DFT results

crystal, case, theory, remark, tensile surface stress along the 7.13 Å in-plane lattice vector (compression negative) [N/m], surface stress perpendicular to the 7.13 Å cell edge (tensile positive) [N/m], unsigned shear surface stress along the cell's 7.13 Å side [N/m]
"freestanding HfO2 membrane with (101) faces and 8 cation layers, derived from the tetragonal P42/nmc polymorph", "indexed with a = 3.6 Å, b = 3.6 Å, c = 5.2 Å, no adsorbates", r2SCAN+rVV10, not checked against measurements, 5.99, 5.14, 0.03